Na2CdGeSe3Te (Cm) by DFT-r2SCAN -> crystal density 4.364 g/cm3, mean nearest-neighbour (NN) spacing 2.568 Å, lattice parameter a 8.232 Å, b-axis lattice constant 8.263 Å, unit-cell edge length c 7.121 Å, β (conventional cell) 110.6 °